Calculated properties

bilayer MoSSe at the midpoint between AbA/BcB and AbA/CaC stacking (bottom layer S-Mo-Se, top layer Se-Mo-S, read upward), layers pressed together at 2 GPa, registry given from bottom to top, anions as capital letters by HSE06-D3(BJ) on r2SCAN+rVV10 geometries (remark: not checked against measurements; sensitive to the layer spacing, which this method didn't relax) => ΔE (ΔH under pressure) vs. AbA BcB stacking 39.33 meV per unit cell
WSSe (S-W-Se upward) atop WSSe (Se-W-S upward), AbA AbA stacked, layers pressed together at 1 GPa, registry given from bottom to top, anions as capital letters by rev-vdW-DF2 (remark: not checked against measurements; sensitive to the choice of valence shells) => ΔE (ΔH under pressure) vs. AbA BcB stacking 109.48 meV per unit cell, perpendicular distance between facing atomic planes of neighbouring layers 3.494 Å